Ba₁₀InAl₁₀Bi (space group Pmm2) was studied in MACE-MPA-0 (machine-learned potential), where its enthalpy of formation equals -0.3 eV per atom.